Calculated properties

## SnGe4Si (#6), Sb_Sn defect (next to 3 Ge and 1 Si), substitution level 1/4
rev-vdW-DF2 results
density of electronic states g(E) within roughly 0.4 eV on either side of the Fermi level: 0.184 states/eV per atom

## Ca4Ir (I41/amd)
PBEsol results
density of electronic states g(E) within roughly 0.4 eV on either side of the Fermi level: 0.594 states/eV per atom

## Y3CoAl3Si2 (P31m)
HSE06 results
density of electronic states g(E) within roughly 0.4 eV on either side of the Fermi level: 0.206 states/eV per atom

## NiBa2P (#160)
N12 results
density of electronic states g(E) within roughly 0.4 eV on either side of the Fermi level: 0.643 states/eV per atom

## La2Ni3P4 (P-4m2), neutral La vacancy, 36-atom cell
HISS results
density of electronic states g(E) within roughly 0.4 eV on either side of the Fermi level: 0.316 states/eV per atom

## Al3MnBa (#221)
rMS-RPBEl results
remark: doubtful
density of electronic states g(E) within roughly 0.4 eV on either side of the Fermi level: 0.432 states/eV per atom

## CuRh2Nb (#123), Pd_Cu defect, substitution level 1/8
vdW-DF2 results
density of electronic states g(E) within roughly 0.4 eV on either side of the Fermi level: 0.341 states/eV per atom

## NiCoFe2Ge8 (#71)
vdW-DF2 results
density of electronic states g(E) within roughly 0.4 eV on either side of the Fermi level: 0.386 states/eV per atom
electron spin polarization in an energy window around EF: 26.01 %
maximum spin magnetic moment on a single atom: 0.631 μ_B